Si2Ti in #70, tungsten atom occupying a silicon lattice site (WSi), cell axes in order of increasing length a, b, c | RPBE (remark: not checked against measurements) | defect formation energy relative to the lowest-energy W site at the Ti-rich limit where a native defect becomes spontaneous: 0.54 eV | defect formation energy relative to the lowest-energy W site at the Si-rich limit where a native defect becomes spontaneous: 5.59 eV | E_f − E_f,min for W sites at mid-range chemical potentials: 3.06 eV
MoSi2 in I4/mmm, W on Si's site | RPBE (remark: not checked against measurements) | defect formation energy relative to the lowest-energy W site at the Mo-rich limit where a native defect becomes spontaneous: 0.00 eV | defect formation energy relative to the lowest-energy W site at the Si-rich limit where a native defect becomes spontaneous: 7.67 eV | E_f − E_f,min for W sites at mid-range chemical potentials: 3.65 eV